DFT results

## SiSe2 (silicon(IV) selenide) (P6_3/mmc, no. 194)
MACE-MPA-0 (machine-learned potential) results
remark: doubtful: it includes the strain energy of another functional's geometry
relative energy vs. the C2221 polymorph: 358.4 meV atom⁻¹